Simulation summary

AgCu3In2 in No. 156 | r²SCAN | N(E) within ~0.2 eV of EF 0.312 states/eV per atom | direction-averaged ωp 8.073 eV | intraband plasma frequency ωp (E ∥ ab) 8.133 eV | ωp ∥ c 7.950 eV | direction-averaged ρλ 8.957 10⁻¹⁶ Ω m² | basal-plane ρλ 8.649 10⁻¹⁶ Ω m²
HfVCN in P-6m2 | DFT-LDA (remark: doubtful: the average over energy may be far from the value at the Fermi level itself, and can even change the other way) | N(E) within ~0.2 eV of EF 0.169 states/eV per atom
VAu4 in No. 139, (001) plane strained biaxially by -3% | HSE | N(E) within ~0.2 eV of EF 0.429 states/eV per atom | mean biaxial stress (tension positive) -4.354 GPa
Au7Cu in Fm-3m | DFT-LDA | N(E) within ~0.2 eV of EF 0.300 states/eV per atom
Sc3Ir2In in No. 123 | GGA-PBEsol | N(E) within ~0.2 eV of EF 0.402 states/eV per atom | Hill-averaged shear modulus GH 51.68 GPa | Hill Young's modulus EH 133.8 GPa | elastic tensor component C11 231.9 GPa | elastic tensor component C12 62.80 GPa | elastic tensor component C13 94.10 GPa
ordered Zr0.5Ti0.5SeTe in No. 156 | rSCAN | N(E) within ~0.2 eV of EF 0.304 states/eV per atom
ZrMoRu in No. 107, lattice fixed to that of ZrTaRu | WC | N(E) within ~0.2 eV of EF 1.444 states/eV per atom | average band velocity magnitude at EF 2.535 10⁵ m/s
Mg2NiZn3 in No. 166 | revTPSS | N(E) within ~0.2 eV of EF 0.313 states/eV per atom
Pb2CdSeTe2 in No. 44 | optB88-vdW | N(E) within ~0.2 eV of EF 0.097 states/eV per atom
WFe2Ni in No. 123, at 7.5 GPa | GGA-PBEsol (remark: doubtful: two programs disagree under PBEsol) | N(E) within ~0.2 eV of EF 0.868 states/eV per atom
TiCuAl2 in No. 123 | PBEsol+SOC | N(E) within ~0.2 eV of EF 0.468 states/eV per atom
Ni2AgCuIn2 in No. 156, (11-20) plane strained biaxially by -2% | GGA-PBEsol | N(E) within ~0.2 eV of EF 0.466 states/eV per atom | mean biaxial stress (tension positive) -4.399 GPa
ordered Ta0.8Nb0.2W in No. 123 | r²SCAN | N(E) within ~0.2 eV of EF 0.693 states/eV per atom
PdRh2 in No. 164 | r²SCAN | N(E) within ~0.2 eV of EF 1.615 states/eV per atom | average band velocity magnitude at EF 3.577 10⁵ m/s | direction-averaged ωp 7.569 eV | intraband plasma frequency ωp (E ∥ ab) 7.922 eV | ωp ∥ c 6.808 eV | direction-averaged ρλ 4.426 10⁻¹⁶ Ω m²
calcium pernitride (CaN2) in No. 139 | GGA-PBEsol | N(E) within ~0.2 eV of EF 0.424 states/eV per atom | average band velocity magnitude at EF 5.721 10⁵ m/s | direction-averaged ωp 5.656 eV | intraband plasma frequency ωp (E ∥ ab) 4.699 eV | ωp ∥ c 7.199 eV | direction-averaged ρλ 9.762 10⁻¹⁶ Ω m²
Al5P2As2Bi in No. 160, (0001) plane strained biaxially by -0.5% | optB88-vdW | N(E) within ~0.2 eV of EF 0.079 states/eV per atom | E_strained − E_unstrained 0.523 meV/atom | mean biaxial stress (tension positive) -0.687 GPa
Nb3Te2 in I4/mmm, +2% biaxial strain in the (001) plane | HSE06+D3(BJ) | N(E) within ~0.2 eV of EF 0.426 states/eV per atom | mean biaxial stress (tension positive) 6.628 GPa
TiPtIn in P63/mmc | r²SCAN | N(E) within ~0.2 eV of EF 0.629 states/eV per atom | direction-averaged ωp 5.076 eV | intraband plasma frequency ωp (E ∥ ab) 3.441 eV | ωp ∥ c 7.323 eV | direction-averaged ρλ 10.52 10⁻¹⁶ Ω m² | basal-plane ρλ 21.30 10⁻¹⁶ Ω m²
LaRh2Ge2 in No. 139 | HISS | N(E) within ~0.2 eV of EF 0.287 states/eV per atom
indium monobismuthide (InBi) in No. 129, +2.25% [100]/[001] shear strain | GGA-PBEsol (remark: doubtful) | N(E) within ~0.2 eV of EF 0.275 states/eV per atom
Hf2TaSe3Te3 in No. 156 | r²SCAN | N(E) within ~0.2 eV of EF 0.392 states/eV per atom
TaMoSi2As2 in No. 99 | GGA-PBEsol | N(E) within ~0.2 eV of EF 0.398 states/eV per atom | Hill-averaged shear modulus GH 110.2 GPa | Hill Young's modulus EH 273.9 GPa | elastic tensor component C11 279.1 GPa | elastic tensor component C12 134.9 GPa | elastic tensor component C13 108.1 GPa
Hf2IrCu in No. 225 | AM05 | N(E) within ~0.2 eV of EF 0.672 states/eV per atom | average band velocity magnitude at EF 4.213 10⁵ m/s
Co3PdMn4 in No. 229, lattice fixed to that of Co3NiMn4 | GGA-PBEsol | N(E) within ~0.2 eV of EF 0.806 states/eV per atom | near-EF spin polarization 59.73 % | largest local spin magnetic moment μ_spin 2.985 μB